Calculated properties

PBEsol+SOC run on ScFeC2 in No. 129 finished: electronic density of states near the Fermi level (within about 0.2 eV) = 0.501 states/eV per atom, largest on-site spin moment = 1.306 μ_B, largest magnitude of the atomic orbital moment μ_L = 0.024 μ_B